monoclinic Sc₃Ir₂Ga₄(001) (C2/m), 13.9 Å thick layer
functional: r2SCAN meta-GGA
work function Φ: 4.2 eV

tetragonal Hf₂TiGe₂(100) (P4/mbm), 10.3 Å thick layer
functional: DFT-LDA
work function Φ: 3.7 eV

MoAl, (100)-oriented film, slab thickness of about 8 Å
functional: vdW-DF-cx
work function Φ: 3.9 eV

V4Ni2P3, (010) film, about 10 Å thick ({10-10} on the underlying hexagonal axes), with Nb for the outermost V
functional: HSEsol
work function Φ: 3.8 eV

monoclinic RuRh₂Co₂Al₅(010) (Cm), 6.2 Å thick layer
functional: DFT (PBEsol)
work function Φ: 4.8 eV

hexagonal BaPt₂In(112̄0) (P6₃/mmc), 11.6 Å thick layer
functional: optPBE-vdW
work function Φ: 3.4 eV

CuFeSb, (112̄0)-oriented film, thickness ≈ 8 Å, Pd substituted for the outermost Cu
functional: HSE06 hybrid DFT
remark: doubtful
work function Φ: 4.6 eV

tetragonal Mg₃Zr₄(101) (I4/mmm), 9.1 Å thick layer
functional: HSE06 hybrid DFT
work function Φ: 3.3 eV

tetragonal Ca₂YAg(110) (P4mm), 12.9 Å thick layer
functional: HSE06 hybrid DFT
work function Φ: 3.0 eV

orthorhombic RhSn₄(110) (Ccce), 5.5 Å thick layer
functional: r2SCAN meta-GGA
work function Φ: 4.5 eV

rhombohedral Ni₃Au₂In₂(0001) (R3̄m), 20.0 Å thick layer
functional: r2SCAN+rVV10
work function Φ: 4.7 eV

orthorhombic ordered Hf₀.₅ZrTi₀.₅N(010) (Amm2), 15.2 Å thick layer
functional: DFT (PBEsol)
work function Φ: 3.4 eV